According to DFT (r2SCAN), a ZnNi₂PdSc₄(101̄0) slab in R3̄m, No. 166 (3.9 Å film) has an electron work function of 3.0 eV.
According to hybrid DFT (HSE06), a zinc-on-palladium substitution (Zn_Pd) in PdCoY₂C in P4/mmm, No. 123 (1 in 6) has a substitution energy of 1.1 eV.